DFT results

Calculations on In2GaP3 (space group I-4m2) with GGA-PBE yield a volume of 24.7 Å³ per atom.
Calculations on La2RuAlO6 (space group P4/mmm) (at 5 GPa) with GGA-PBEsol yield a density of states within about 0.2 eV of the Fermi level of 0.316 states/eV per atom, a spin polarisation near the Fermi level of -16.94 % and a largest spin moment on one atom of 0.424 μB.
Calculations on InGa5N6 (space group Cm) (+1.5% biaxial strain in the (001) plane) with PET-OMAD-S (machine-learned potential) yield an energy relative to the unstrained cell of 4.914 meV/atom and a mean in-plane stress, positive in tension of 4.314 GPa.
Calculations on Sc2O2Se (space group I4/mmm) with mBJ yield a mean electron mass of 8.00 electron masses.